## O dangling bond (backed by two Hf) with F in place of the O near the interface of amorphous HfO2 on monolayer WS2, d_int = 1.4 Å (in a-HfO2, from interface #2)
HISS results
remark: one site in one model; not checked against measurements
passivation reaction energy (negative if exothermic) exchanging atoms with F2 molecules and O2 molecules (Fermi level at mid-gap of monolayer WS2): -2.73 eV

## ditantalum nitride (No. 162), Pt on the N site (Pt_N), most stable of the symmetry-inequivalent sites, chemical-potential limits from the pure elements or the onset of spontaneous vacancies, other compounds neglected
RPBE on r2SCAN geometries results
remark: not checked against measurements
defect formation energy of dissolved Pt, Ta-rich chemical potentials, bulk Pt reference: 4.17 eV
defect formation energy of dissolved Pt, N-rich chemical potentials, bulk Pt reference: 6.52 eV

## monoclinic zirconia (No. 14), missing O atom paired with Sc on the Zr site (v_O–Sc_Zr), charge +2, spin 1/2, on the O site with 3 Zr at a mean 2.09 Å, about C1 symmetry, nucleus: O with 2 Zr at 2.05 to 2.18 Å and 1 Sc at 2.11 Å, 2.51 Å from the atom with the most spin
HSE06 hybrid DFT results
isotropic ¹⁷O hyperfine constant A_iso: -24.0 MHz
anisotropic ¹⁷O hyperfine coupling constant b (A∥ = a + 2b): -19.8 MHz
oxygen-17 quadrupole coupling constant (QCC): 1.79 MHz
quadrupolar asymmetry parameter ηQ: 0.39
Voronoi spin population of the atom: 0.116 electrons
s-orbital spin population in the atom's PAW sphere: 0.004 electrons

## clean NiSi(010) (Pnma setting, b the shortest axis), Si atom (bonded to O and 3 C) of intact adsorbed SiMe3(OH), adsorbate coverage of 0.89 per nm²
r2SCAN ΔSCF on r2SCAN+rVV10 geometries results
remark: not checked against measurements; the thin slab distorts; the surface is metastable, as it has a lower form; the hole is probably overscreened in this small cell
core-level Si 2p3/2 binding-energy shift (relative to Si bonded to O and 3 C in gaseous SiMe3(OH), after adding the adsorbate-free surface's work function): 0.27 eV
final-state (screening) part of the Si 2p3/2 shift (relative to Si bonded to O and 3 C in gaseous SiMe3(OH), after adding the adsorbate-free surface's work function): -1.73 eV

## fluorinated α-Al2O3(0001), with 15.3 F per nm², reaction Al(NH2)* + F* + NH3(g) → Al(NH2)2* + HF(g) at a top Al atom (originally bonded to 3 O and 3 F), 1.37 nm² cell
ωB97M-V//r2SCAN+rVV10 results
remark: not checked against measurements; a state may be metastable
reaction energy of the ligand's uptake: 0.88 eV

## reaction cyclo[C(CH)CCCHCH]* → cyclo[CCCCHCH]* + CH* on Al-terminated D023-ZrAl3(110)
rev-vdW-DF2 results
remark: not checked against measurements
reaction energy with each species adsorbed separately: 0.58 eV

## amorphous multicomponent oxide with In, Ga and Zn cations in a mole ratio of 1:2:1, O atom (of a hydroxyl; neighbours In at 2.17 Å (which has 5 O), In at 2.26 Å (6 O), Zn at 2.26 Å (5 O); H at 0.971 Å; 0.97 Å from the defect) at interstitial H (charge +1; as a hydroxyl; nearest metals In at 2.6 Å, Zn at 2.7 Å, In at 2.8 Å, Zn at 2.9 Å and In at 3.0 Å)
HSE06 on r2SCAN geometries results
remark: such values missed their lab check; a learned potential made the glass
NQCC C_Q for ¹⁷O: -6.73 MHz
ηQ: 0.80

## rock-salt magnesium oxide, Rh on the Mg site (Rh_Mg), net spin moment: 0 μB for charge +1, 1 μB for charge 0
HSE06 hybrid DFT results
remark: from an extrapolated curve; such barriers missed their lab check, and real ones can be far lower
classical activation energy for electron capture at charge +1, from the CC diagram: 0.19 eV

## InF3(01-12), reaction In(dmae)2* + F* + Hdmae(g) → In(dmae)3* + HF(g) (dmae = 2-dimethylaminoethoxide) at a top In atom (originally bonded to 6 F), 1.17 nm² cell
RPBE//r2SCAN+rVV10 results
remark: not checked against measurements; crowded by its periodic images
reaction energy of the ligand's uptake: 1.29 eV

## oxygen outdiffusion at the ruthenium (10-10) surface, oxygen at 1.4 atoms per nm², moving from its lowest energy minimum at depths of 2.15 to 4.3 Å to its lowest at depths up to 2.15 Å
RPBE on rescaled rev-vdW-DF2 geometries results
remark: not checked against measurements; not the effective barrier, as the route passes a lower minimum that would trap the atom
transition-state energy relative to the initial state, excluding zero-point energy: 1.41 eV

## Y/Mo-codoped Hf0.5Zr0.5O2 in the antipolar Pbca phase, 12.5 cation% Y and 6.25 cation% Mo, zero stress, one Hf13Zr13Y4Mo2O64 special quasirandom structure (SQS)
r2SCAN meta-GGA results
remark: not checked against measurements
shortest cell edge in the pseudocubic setting: 5.063 angstrom
intermediate edge length of the pseudocubic cell: 5.109 angstrom
longest pseudocubic lattice constant: 5.272 angstrom

## α-gallium nitride, missing N atom paired with S on the N site (v_N–S_N), charge +1, spin 1/2, about C1 symmetry, nucleus: Ga with 3 N at 1.93 to 1.98 Å, 3.09 Å from the atom with the most spin
r2SCAN on HSE06 geometries results
remark: the isotropic part lacks core polarization; in a test radical the isotropic part was over 25% off the all-electron value
Fermi contact term for ⁶⁹Ga: 772 MHz
Ga-69 dipolar hyperfine constant A_dip (A∥ = A_iso + 2A_dip): 35.9 MHz

## Si2H6* dissociation to SiH3SiH2* + H* on the (111) face of Si-terminated CoSi2 carrying 0.7 diisopropyl-diazabutadiene per nm², 1.49 nm² cell, iPr-dad: 1,4-diisopropyl-1,4-diazabutadiene
r2SCAN+rVV10//rev-vdW-DF2 results
remark: the same calculation in rev-vdW-DF2 missed its lab check on clean surfaces' barriers
activation barrier relative to the adsorbed reactant: 0.38 eV
activation barrier for the back reaction starting from separately adsorbed products: 1.77 eV
energy of the activated complex relative to the reactant in the gas phase: -0.06 eV

## non-crystalline SiO2 with F, in reconstructed form, one impact of a neutral 25 eV F atom, at normal incidence, lateral offsets 0.56 Å from F (1.4 Å down from the top) and 0.92 Å from Si (2.3 Å down from the top), surface at 0 K, at F_max on the projectile
RPBE on r2SCAN geometries results
remark: not checked against measurements; one trajectory, not a mean; a learned potential made the glass
E_pot − E_pot(slab at rest, projectile at ∞): 10.48 eV

## the reaction TiBr* → Ti* + Br* on Al-terminated Al3Ti(110) precovered with 5.7 Al(CH3) per nm², 1.4 nm² cell
rev-vdW-DF2 results
remark: this method missed its lab check on clean surfaces' barriers; the layer rearranges into a lower form than its reference; an adsorbed state may be short-lived; the layer has a lower arrangement that the search missed; the barrier may be too high, as the path starts above the reactants' lowest state; the saddle has no imaginary mode on a rigid slab; counts from the reactant's rearranged layer; the top may be too high, as its layer is in a higher form than the reactant's; the search may have missed a lower arrangement of the layer
activation barrier for the back reaction starting from separately adsorbed products: 0.91 eV

## reaction 2 Ni(acac)2(g) + 7 Al(CH3)3(g) + 13/2 H2(g) → Ni2Al3(s) + 4 Al(acac)(CH3)2(g) + 13 CH4(g), acac: acetylacetonate
RPBE//rev-vdW-DF2 results
remark: this method missed its lab check, putting depositions too far uphill
ZPE-uncorrected reaction energy (electronic energies only): -20.26 eV
ΔrG at 200 °C, pi = 1 bar for every gas: -18.51 eV
ΔrG at 300 °C, pi = 1 bar for every gas: -18.39 eV
ΔrG at 400 °C, pi = 1 bar for every gas: -18.23 eV